rhombohedral Pb3SnO6 (R-3, #148) by AM05 → average volume per atom 15 Å3/atom
trigonal ordered Mg0.125Cd0.25Zn0.625Te (P3m1, #156) by PBEsol → single-crystal elastic constant C33 87.80 GPa, single-crystal elastic constant C44 14.33 GPa, Poisson's ratio from the Hill-averaged bulk and shear moduli 0.324, polycrystalline longitudinal sound velocity 3.537 km s⁻¹, transverse elastic wave velocity in the polycrystal 1.807 km s⁻¹, elastic Debye temperature θD 193.8 K
tetragonal TiAuIn2 (P4/mmm, #123) by r2SCAN → phonon contribution to the basal-plane electrical resistivity at room temperature 26.53 uOhm cm, phonon-limited resistivity along the c axis at room temperature 19.05 uOhm cm, λep 0.319, electron mean free path (EMFP) at room temperature 7.558 nm
monoclinic Au2GeSe3 (Cc, #9) by HISS → me* 0.73 m_0
tetragonal HfS (I41md, #109), -3% (001) biaxial strain, out-of-plane dimension fixed by MACE-MPA-0+D3(BJ) (machine-learned potential) (remark: without LO-TO splitting) → highest-frequency Γ mode without LO–TO splitting 352 cm⁻¹
monoclinic Cu2CdSiO3Se (Cm, #8) by PBEsol → average volume per atom 14 Å3/atom
orthorhombic SbTaO4 (Pnc2, #30) by SCAN (remark: doubtful: it includes the strain energy of another functional's geometry) → heat of formation -2.3 eV atom⁻¹
tetragonal Mg4RhAu (P4/mmm, #123) by PBEsol → average volume per atom 18 Å3/atom